{"compound": "short-circuited Ru(0001)/HfO2(111)/Ru(0001) capacitor with a polar Pca2_1 film", "system": "6 cation planes thick, hcp Ru strained to fit the film, abrupt single-domain model, polarization counted from cubic fluorite, polarized from bottom to top, with one O vacancy just above cation plane 4 from the bottom (by its place in the cubic fluorite), on a site that is threefold in the bulk, one per 45 Å², neutral cell", "method": "RPBE on r2SCAN+rVV10 geometries", "remark": "not checked against measurements; the defect may be spread over several sites; includes a change in the film far from the defect", "VFE (uncorrected, relative to O2 at 0 K) [eV]": 5.94}
{"compound": "interstitially incorporated C close to where the Al2O3 film meets the 4H-SiC(0001) substrate", "system": "4.0 Å into the amorphous Al2O3 from interface 2, the C face, (000-1), of 4H-SiC against Al2O3, bonded to 1 Al + 2 O at charge +2, bonded to 5 Al at charge -4, Fermi level at the VBM of 4H-SiC, against graphite", "method": "HSE06 hybrid DFT", "remark": "one site in one model; includes a wider rearrangement of the stack; not converged with the cell's size; its depth differs with its charge; not checked against measurements", "ΔH_f (q = -1) [eV]": 6.19}
{"compound": "Al_5 on clean RuO2(110)", "system": "lowest-energy structure found, unreacted with the surface", "method": "DFT (PBEsol)", "remark": "the same calculation in r2SCAN+rVV10 missed its lab check; a larger cell may hold a lower, longer shape; rests on an intact structure that is metastable against reacting with the surface; the slab's magnetism may be an artefact; the flat form isn't level", "E_b = [n E_adatom/slab − E_cluster/slab − (n − 1) E_slab]/n [eV]": 0.22, "adatom detachment energy (one atom, final state an isolated adatom) [eV]": -0.01, "E_form per atom (vs. bulk metal) [eV]": -0.96, "average energy per atom needed to remove all atoms of the cluster from the surface to vacuum as free atoms [eV]": 4.77, "energy to split into supported clusters of 3 and 2 atoms [eV]": -0.73}
{"compound": "bare W(110)", "system": "C atom (bonded to 2 C and N, and to W of the surface; C-C 1.42 to 1.46 Å, C-N 1.44 Å, C-surface W 2.43 Å) of intact adsorbed benzotriazole, coverage 0.88 per nm²", "method": "RPBE ΔSCF on r2SCAN+rVV10 geometries", "remark": "not checked against measurements", "core-level C 1s binding-energy shift (relative to C bonded to N and 2 C in gaseous benzotriazole, 1.36, 1.39 and 1.41 Å from its heavy neighbours, after adding the adsorbate-free surface's work function) [eV]": -1.19}